TASK predicts that K3ErV2O8 in P-3m1 has a largest single-site spin moment (m_max) of 2.871 μB.
DFT (PBEsol) predicts that Cs2UI6 in Fm-3m has a largest single-site spin moment (m_max) of 2.048 μB.
DFT (r2SCAN) predicts that neutral interstitial Na (Na_i) in NaBiHf2O6 in Imm2 (30-atom cell) (remark: doubtful: differences from other cells or methods may come from unequal k-meshes, smearings or other settings) has a largest single-site spin moment (m_max) of 0.171 μB.
DFT (LDA) gives Al replacing Mn (Al_Mn) in CsMnAs in P4/nmm (1 in 8) a largest single-site spin moment (m_max) of 3.376 μB.